{"formula": "CoPtSe4", "sg": "#10", "case": "under uniaxial strain of +3% in the [010] direction, other dimensions fixed", "xc": "r2SCAN+rVV10", "density of states N(E) averaged over approximately EF ± 0.2 eV [states/eV per atom]": 0.282, "total energy per atom referenced to zero strain [meV per atom]": 9.172, "uniaxial stress (tension positive) [GPa]": 5.031}
{"formula": "IrPtCu2Al4", "sg": "#156", "xc": "AM05", "density of states N(E) averaged over approximately EF ± 0.2 eV [states/eV per atom]": 0.289}
{"formula": "La2ZnIn3", "sg": "Cm", "xc": "AM05", "density of states N(E) averaged over approximately EF ± 0.2 eV [states/eV per atom]": 0.766}
{"formula": "AuAg", "sg": "#59", "xc": "hybrid DFT (HSE06)", "density of states N(E) averaged over approximately EF ± 0.2 eV [states/eV per atom]": 0.257}
{"formula": "Ga2Al2N3Sb", "sg": "Amm2", "xc": "r2SCAN+rVV10", "remark": "doubtful", "density of states N(E) averaged over approximately EF ± 0.2 eV [states/eV per atom]": 0.234}
{"formula": "V3Ni2", "sg": "#139", "xc": "BLYP", "density of states N(E) averaged over approximately EF ± 0.2 eV [states/eV per atom]": 1.019}
{"formula": "Y3ZnCu2", "sg": "#123", "xc": "DFT (r2SCAN)", "density of states N(E) averaged over approximately EF ± 0.2 eV [states/eV per atom]": 0.628, "ħω_p (directional average) [eV]": 4.293, "basal-plane Drude plasma energy ħω_p [eV]": 4.418, "free-carrier plasma energy in the c direction [eV]": 4.033, "product of resistivity and electron mean free path, averaged over directions [10⁻¹⁶ Ω m²]": 13.77, "basal-plane ρλ [10⁻¹⁶ Ω m²]": 12.87}
{"formula": "Ca3MgCu2", "sg": "#123", "case": "+0.5% (100) biaxial strain", "xc": "r2SCAN+D3(BJ)", "density of states N(E) averaged over approximately EF ± 0.2 eV [states/eV per atom]": 0.780, "total energy per atom referenced to zero strain [meV per atom]": 0.262, "mean in-plane stress (negative in compression) [GPa]": 0.311}